Task: estimate the r²SCAN+U result for HfV4O6 (Pnma).
Answer: density 6.64 g/cm³ and energy above competing phases 53 meV/atom

Task: estimate the r²SCAN result for TaInSi (#129).
Answer: density 9.71 g/cm³, cohesive energy 5.04 eV/atom and states at Fermi level 0.503 per eV per atom

Q: What does r²SCAN give for orthorhombic Zr3N4?
A: The density is 6.30 g/cm³ and the cohesive energy is 6.98 eV/atom.
Measurements on Zr3N4 (cubic (c-Zr3N4), I-43d) find a density of 7.15 g/cm³.

Task: estimate the r²SCAN result for Cs3Ta2As4O12Cl (#166).
Answer: density 4.96 g/cm³, energy above competing phases 23 meV/atom and cohesive energy 5.03 eV/atom

Q: What does r²SCAN+rVV10 give for Bi16CrMoSb14Te48 (Cm)?
A: The density is 6.99 g/cm³, the energy above competing phases is 17 meV/atom and the cohesive energy is 2.82 eV/atom.

Q: What does r²SCAN+U+rVV10 give for MnMoO4 (R-3)?
A: The density is 4.18 g/cm³ and the energy above competing phases is 116 meV/atom.
Measurements on MnMoO4 (α, C2/m) find a density of 4.05 g/cm³ (297 K, pycnometry).

Task: estimate the r²SCAN result for ThVN3 (#62) (non-spin-polarized).
Answer: density 9.34 g/cm³, cohesive energy 6.44 eV/atom and states at Fermi level 0.076 per eV per atom

Task: estimate the vdW-DF-cx result for Nb9Se16 (P-3m1).
Answer: density 6.73 g/cm³, energy above competing phases -3 meV/atom and states at Fermi level 0.46 per eV per atom

Task: estimate the r²SCAN result for ZnBeS2 (P41212).
Answer: density 3.27 g/cm³, energy above competing phases 68 meV/atom and cohesive energy 3.83 eV/atom

Task: estimate the r²SCAN result for TiP-type HfAs (#194).
Answer: density 10.65 g/cm³, energy above competing phases -192 meV/atom, cohesive energy 5.77 eV/atom and states at Fermi level 0.29 per eV per atom

Task: estimate the r²SCAN+rVV10 result for EuBr2 (Pa-3).
Answer: density 5.11 g/cm³, energy above competing phases 57 meV/atom and cohesive energy 4.05 eV/atom
Experiment gives EuBr2 (P4/n) a density of 5.44 g/cm³.

Task: estimate the r²SCAN result for Ba8Sr8Ca7GdBiMo7O48 (#1).
Answer: density 5.56 g/cm³, energy above competing phases 17 meV/atom and cohesive energy 5.73 eV/atom

Task: estimate the r²SCAN result for NbFe2Ni8Ga5 (#123).
Answer: density 8.75 g/cm³, energy above competing phases 62 meV/atom, cohesive energy 4.47 eV/atom and states at Fermi level 0.53 per eV per atom

Task: estimate the r²SCAN+rVV10 result for Cd2SF2 (#164).
Answer: density 6.22 g/cm³, energy above competing phases 27 meV/atom and cohesive energy 3.31 eV/atom

Task: estimate the r²SCAN+rVV10 result for HfW3Cl10 (#58).
Answer: density 3.81 g/cm³, energy above competing phases 29 meV/atom and cohesive energy 4.55 eV/atom

Task: estimate the r²SCAN+rVV10 result for Ba3Ag4 (#71).
Answer: density 6.08 g/cm³, energy above competing phases 13 meV/atom, cohesive energy 3.00 eV/atom and states at Fermi level 0.70 per eV per atom

Q: What does vdW-DF-cx give for GeSb4Se7 (C2/m)?
A: The density is 5.83 g/cm³ and the energy above competing phases is 31 meV/atom.

Task: estimate the r²SCAN result for HfSi2P4 (R-3m).
Answer: density 4.11 g/cm³, energy above competing phases 85 meV/atom, cohesive energy 4.65 eV/atom and states at Fermi level 0.16 per eV per atom

Q: What does r²SCAN give for Sr3LaH9 (#221)?
A: The density is 3.47 g/cm³, the energy above competing phases is 77 meV/atom and the cohesive energy is 2.93 eV/atom.

Task: estimate the r²SCAN+rVV10 result for Zn3Ga10As4Te12 (#218).
Answer: density 5.63 g/cm³, energy above competing phases 10 meV/atom and cohesive energy 3.11 eV/atom

Task: estimate the r²SCAN result for Na5Cu3Ti4O12 (#12).
Answer: density 4.20 g/cm³ and cohesive energy 5.30 eV/atom

Task: estimate the r²SCAN result for Li2Si2O5 (#37).
Answer: density 2.46 g/cm³, energy above competing phases -2 meV/atom and cohesive energy 5.80 eV/atom
In experiments on it, the density is 2.454 g/cm³ (orthorhombic).

Task: estimate the GGA-PBEsol result for NaLiHfZr3N6 (P3112).
Answer: density 6.65 g/cm³ and energy above competing phases 48 meV/atom

Task: estimate the r²SCAN result for ordered Ca2Mg1.5Cd1.5AgAs4 (#156).
Answer: density 4.93 g/cm³, energy above competing phases 47 meV/atom, cohesive energy 3.06 eV/atom and states at Fermi level 0.30 per eV per atom